We ran DFT (PBE) on trigonal Fe5CoSe6 (P-3m1) (+0.75% [11-20] uniaxial strain) and found that its magnetic moment per atom is 1.06 μB/atom.

When Ti2TaVC4 (C2/m) is calculated with DFT (PBEsol), the volume per atom is 9.9 Å³ per atom.

When cubic Mg3PCl3 (Pm-3m) is calculated with r2SCAN meta-GGA, the computed minimum direct band gap is 3.064 eV.

When rhombohedral GaAlP2 (R3m) (under 1.5 GPa) is calculated with revPBE+D3(BJ), the volume per atom is 19.5 Å³ per atom.

We ran DFT (PBEsol) on rutile WO2 (P42/mnm) and found that its E_f is -1.97 eV per atom. Experimentally, WO2 (P21/c) has a formation enthalpy of -570 kJ/mol (298 K).

When Bi2O2Se (I4/mmm) (-2.4% uniaxial strain along [001]) is calculated with MS2, the total energy per atom referenced to zero strain is 3.939 meV atom⁻¹ and the uniaxial normal stress (compression negative) is -2.676 GPa.

We ran MACE-MPA-0 (machine-learned potential) on trigonal Sc3GaAs4 (P3m1) (remark: doubtful) and found that its E_f is -0.82 eV per atom.

When orthorhombic Ga4P3Sb (Amm2) (+1.5% [100] uniaxial strain) is calculated with DFT (PBEsol), the total energy per atom referenced to zero strain is 1.707 meV atom⁻¹ and the uniaxial normal stress (compression negative) is 1.657 GPa.